r2SCAN+SOC run on Ta₃Mo₅ [#229] (remark: doubtful: it includes the strain energy of another functional's geometry) finished: heat of formation = -0.17 eV atom⁻¹
HSE06 run on ZrNbRuC [#187] finished: heat of formation = -0.52 eV atom⁻¹
PBEsol run on KNaN2Cl [C2/m] finished: heat of formation = -0.80 eV atom⁻¹
r²SCAN run on Mg₂NiAu [#225] finished: heat of formation = -0.33 eV atom⁻¹
PET-OMAD-S (machine-learned potential) run on SrRh₂Sn₂ [#139] finished: heat of formation = -0.61 eV atom⁻¹
WC run on MoAu₄ [#166] (remark: doubtful: it includes the strain energy of another functional's geometry) finished: heat of formation = 0.13 eV atom⁻¹
vdW-DF2 run on Sr₂CaMg₆Sb₆ [#162] finished: heat of formation = -0.80 eV atom⁻¹
r²SCAN run on CdZn₇S₆Se₂ [#156] finished: heat of formation = -0.92 eV atom⁻¹
PET-OMAD-S (machine-learned potential) run on BaCaAu₂Ag₂ [#164] finished: heat of formation = -0.47 eV atom⁻¹
r²SCAN run on W₂Si₃C₅ [#156] finished: heat of formation = 0.14 eV atom⁻¹
r²SCAN run on HfTaWMo [#47] finished: heat of formation = 0.02 eV atom⁻¹
LDA run on Sn2Te5 [C2/m] (remark: doubtful: it includes the strain energy of another functional's geometry) finished: heat of formation = -0.03 eV atom⁻¹